Computed values

| crystal | space group | system | functional | net spin on the atom (in its Voronoi cell) [electrons] |
|---|---|---|---|---|
| 3C-SiC | F-43m, no. 216 | phosphorus–vacancy defect pair (P_Si–V_C), 3C polytype, charge 0, spin 1/2, about Cs symmetry, nucleus: Si with 3 C at 1.87 to 1.89 Å, with the most spin | DD-PBE0 on HSE06 geometries | 0.272 |
| monoclinic HfO2 | P21/c | Sn on Hf's site next to W on Hf's site, charge +1, spin 1/2, about C1 symmetry, nucleus: Hf with 7 O at 2.03 to 2.23 Å, 3.43 Å from the atom with the most spin | DD-PBE0 on HSE06 geometries | 0.006 |